First-principles data

| Compound | Symmetry | System | Functional | Distance between Ag and its 4 nearest Si neighbours [Å] | Ag–Si stretching force constant for the 4 nearest Si neighbors [eV/Å²] |
|---|---|---|---|---|---|
| 4H-SiC | P63mc | Ag on C's site, 4H polytype, hexagonal (h) C site, charge +3 | r²SCAN | 2.31 | 10.3 |